First-principles data

Compound  Symmetry  System  Theory  Remark  Result
θ-Al2O3  C2/m  Si on Al's site next to Si on Al's site, charge -1, spin 1/2, on the Al site with 4 O at a mean 1.77 Å and the Al site with 6 O at a mean 1.93 Å, about Cs symmetry, nucleus: Al with 6 O at 1.84 to 1.98 Å, 3.23 Å from the atom with the most spin, mean of 2 alike  HSE06  this charge is never the stable one  quadrupole coupling eQVzz/h of ²⁷Al -4.30 MHz; field-gradient asymmetry η 0.56; net spin on the atom (in its Voronoi cell) 0.011 electrons; net s spin on the atom (in its PAW sphere) 0.004 electrons; net p spin on the atom (in its PAW sphere) 0.005 electrons; net d spin on the atom (in its PAW sphere) 0.002 electrons
elementary step cyclo[CH₂CHCHCH₂CHCHCHCH]* + O* -> cyclo[CH₂CHCHCHCHCHCHCH]* + OH* on the Rh(100) surface  -  -  rev-vdW-DF2  not checked against measurements  reaction energy (each species adsorbed separately) -0.51 eV